glassy InGaZnO4, 24 Ga atoms, defect-free, quenched sample 1 by r2SCAN (remark: such values missed their lab check; a learned potential made the glass) -> mean size of the quadrupole coupling C_Q of ⁷¹Ga (over all) 15.7 MHz, mean size of the quadrupole coupling C_Q of ⁷¹Ga (over the 19 bonded to 4 O) 15.0 MHz, mean size of the quadrupole coupling C_Q of ⁷¹Ga (over the 5 bonded to 5 O) 18.6 MHz
Ti substituting for Al at the (112)[1-10] symmetric tilt grain boundary in θ-CuAl2, one solute atom per 0.83 nm² by r2SCAN (remark: not checked against measurements) -> segregation energy from a substitutional site in bulk CuAl2 (negative if bound) (most stable site) -0.44 eV